Calculated properties

At the r²SCAN+rVV10 level, the Mg3Hg2Se5(1110) surface (space group I-4m2, No. 119) (top layer Mg3Hg2Se5, then Mg3Hg2Se5) shows a mean in-plane tensile surface stress of 0.2 N/m. According to r2SCAN, the Heusler Co2TiSi(100) surface (top layer a half layer of Co, then TiSi) has a mean in-plane tensile surface stress of 3.6 N/m.